First-principles data

[TASK on r²SCAN geometries] cubic zinc telluride (F-43m, cubic), coherent twin boundary with (111) as the twin plane, ortho-twin, one boundary per 36 Å (remark: not checked against measurements; a shift away from the gap comes only from the repetition): computed band gap reduction = -0.002 eV, valence-band offset relative to the perfect crystal (positive when the edge is higher) = 0.005 eV, conduction band offset relative to the perfect crystal (positive upward) = 0.006 eV